According to r²SCAN, Mg-site In (14-fold site) in Au1 Cu1 Mg4 Rh2 (#166) (1 in 16) has a N(E) within ~0.4 eV of E_F of 0.369 states/eV per atom. According to HSE06, Ag1 Al2 Au3 Hg2 Sc8 (#8) has a ΔE_f of -0.61 eV per atom. At the PET-MAD-S 1.6 (machine-learned potential) level, Ge1 Hf1 Si1 Ta2 (#26) shows a Voigt–Reuss–Hill shear modulus of 97.89 GPa, a VRH Young's modulus of 244.5 GPa, a highest Γ-point phonon frequency of the simulation cell of 388.9 cm^-1, a ΔH_mix relative to HfTa2Si2 (P4/mbm) and HfTa2Ge2 (P4/mbm) of -1.516 meV/atom, a VRH Poisson's ratio of 0.249 and a v_L (polycrystal) of 4.787 km s⁻¹. According to r²SCAN, MgAg5Ga6 (C2/m) has a unit-cell edge length a of 9.110 Å, a cell parameter along the b axis of 8.899 Å and a c-axis length of 5.198 Å. According to r²SCAN, a 3R-CaGe2(11-20) slab (9.9 Å film) has an avg. NN distance r_NN of 2.657 Å, a slab thickness between the outermost nuclei of 8.014 Å and a shortest nearest-neighbor distance of 2.420 Å. At the r²SCAN level, Ca1 Co6 Sb4 (#187) shows a N(E) within ~0.4 eV of E_F of 0.543 states/eV per atom, a degree of spin polarisation around E_F of -26.77 % and a highest spin moment of any atom of 1.351 μB. According to r²SCAN, a neutral native vanadium interstitial in Mo1 S8 V2 W1 (#156) (36-atom cell) (remark: doubtful) has a N(E) within ~0.4 eV of E_F of 0.358 states/eV per atom, a degree of spin polarisation around E_F of -1.24 %, a net spin magnetization integrated over the cell of 4.606 μB and a highest spin moment of any atom of 2.024 μB. At the LDA level, As3 S4 Sc8 Se1 (#166) shows a N(E) within ~0.4 eV of E_F of 0.434 states/eV per atom. According to r²SCAN+SOC, Al6 Ir5 Rh1 (#65) has an average volume per atom of 13.4 A^3/atom. According to SOGGA, Si-site Ge in Cu1 Pt2 Si2 Sr1 (#164) (1 in 8) has a N(E) within ~0.4 eV of E_F of 0.353 states/eV per atom. According to GGA-PBEsol, the (11-20) surface of Ge5SSe3Te (R3m) (4.0 Å film) has a surface energy σ of 0.26 J m-2. According to OFR2, Al-site Co in 2H delafossite AgAlO2 (1 in 8) has a computed widest DOS gap near the Fermi level E_F of 1.317 eV and a computed E_gap (HOMO-LUMO) of 1.317 eV. Experimentally, undoped AgAlO2 (β, cristobalite type) has a band gap of 2.95 eV. According to r²SCAN, Sc-site Mo (site 3 of 3) in O2 Sc5 (#2) (1 in 20) has a substitutional energy of 1.51 eV. According to r²SCAN, an As1 Ni1 P1 Zr2(11-20) slab (#194) (5.7 Å film) has a work function Φ of 4.12 eV. According to PBEsol+D3, a Se5 Te1 Zn6(10-10) slab (#157) (18.1 Å film) has an E_vac − E_CBM of 4.07 eV. According to HISS, a dittmarite-type KH2NiPO5(100) slab (8.3 Å film) has an ionization potential (IP) of 7.45 eV.